Ni₆Pd₃Fe₂Mn in Pmm2, no. 25 by MACE-MPA-0 (machine-learned potential) => bulk modulus 178 GPa
Co₃Mn in Pm3̄m, no. 221, lattice parameters set to TiCo₃ values by MACE-MPA-0 (machine-learned potential) => wavenumber of the lowest-lying optical phonon at the Brillouin zone centre (negative if imaginary) 140.7 cm⁻¹